| Compound | System | Method | Remark | Sixth-to-second-layer segregation energy for the fourfold site, negative if favorable [eV] | E_seg(L6→L2, threefold), negative for favourable segregation [eV] | E(layer 4) − E(layer 6) [eV] |
|---|---|---|---|---|---|---|
| (2×2) reconstruction of clean InP(111)A | neutral As atom on P's site, 1.80 nm² simulation cell | RPBE//r²SCAN+rVV10 | r2SCAN+rVV10 missed its lab check | -0.08 | -0.26 | -0.04 |